{"compound": "cubic IrSbTe", "space_group": "P2_13", "method": "DFT (r2SCAN)", "mean electron effective mass [electron masses]": 1.10}
{"compound": "rhombohedral Cs4Y3USe8", "space_group": "R-3m", "method": "r2SCAN+rVV10", "energy above hull [meV/atom]": 6, "cohesive energy [eV/atom]": 4.67, "density [g/cm³]": 5.33, "formation energy with spin-orbit coupling [eV/atom]": -1.929}
{"compound": "monoclinic Ag3BrCl2", "space_group": "Cc", "method": "r2SCAN+rVV10", "formation energy [eV per atom]": -0.56}
{"compound": "monoclinic VNi4Pt", "space_group": "P2_1/m", "method": "DFT (r2SCAN)", "mean Bader basin volume (V) [Å³]": 9.0, "mean Bader basin volume (Ni) [Å³]": 11.0, "mean Bader basin volume (Pt) [Å³]": 17.0}
{"compound": "orthorhombic H2SeO3", "space_group": "P2_12_12_1", "method": "hybrid DFT (HSE06)", "calculated least direct gap [eV]": 6.19, "calculated band gap with spin-orbit coupling [eV]": 5.98}
{"compound": "tetragonal LaIr4Ge2", "space_group": "P4_2/mnm", "method": "DFT (r2SCAN)", "remark": "metallic, and in good metals electrons carry most of the heat", "bulk over shear modulus": 2.49, "longitudinal sound speed [km/s]": 4.63, "transverse sound speed [km/s]": 2.37, "mean sound speed [km/s]": 2.65, "Debye temperature [K]": 307, "minimum lattice thermal conductivity [W/(m K)]": 0.79}
{"compound": "monoclinic Li4CoAlO6", "space_group": "C2", "method": "r2SCAN+U", "net magnetic moment [μB per atom]": 0.00}
{"compound": "orthorhombic Cs2AgBi", "space_group": "Cmcm", "method": "r2SCAN+rVV10", "field gradient Vzz (Bi) [×10²¹ V/m²]": -26.0, "field gradient's asymmetry (Bi)": 0.79, "quadrupole coupling size (Bi) [MHz]": 266, "highest NQR line (Bi) [MHz]": 41.9}
{"compound": "hexagonal Mg6PdGa2", "space_group": "P-62m", "method": "DFT (r2SCAN)", "plasma frequency [eV]": 5.35, "rms Fermi velocity [×10⁵ m/s]": 7.57, "resistivity times mean free path [×10⁻¹⁶ Ω m²]": 14.3, "lowest plasma frequency [eV]": 5.11, "highest plasma frequency [eV]": 5.78, "resistivity times mean free path along best axis [×10⁻¹⁶ Ω m²]": 13.3}
{"compound": "orthorhombic TiPd3In2", "space_group": "Cmmm", "method": "DFT (r2SCAN)", "nearest neighbours (Ti–Pd) [Å]": 2.64, "nearest neighbours (Pd–In) [Å]": 2.78}
{"compound": "monoclinic Cm6IrCl11", "space_group": "C2/m", "method": "r2SCAN+rVV10", "mean Bader basin volume (Cm) [Å³]": 20.3, "mean Bader basin volume (Ir) [Å³]": 32.3, "mean Bader basin volume (Cl) [Å³]": 27.2}
{"compound": "trigonal ZnCoIrO6", "space_group": "P-31c", "method": "r2SCAN+U", "sizes of spin moments (with spin-orbit coupling, Ir) [μB]": 0.52}